Computed values

1. AlSe (Fm-3m), on the lattice of InSe: DFT (PBEsol) density of states within about 0.2 eV of the Fermi level 0.550 states/eV per atom, mean Fermi velocity 7.389 10⁵ m/s